{"compound": "underdense amorphous InGaZnO4 of density 5.24 g/cm³", "system": "In atom (bonded to 5 O at 2.03 to 2.35 Å), defect-free, quenched sample 2", "method": "r2SCAN with semicore states", "remark": "such values missed their lab check, which had only other elements; a learned potential made the glass", "¹¹⁵In C_Q [MHz]": -255}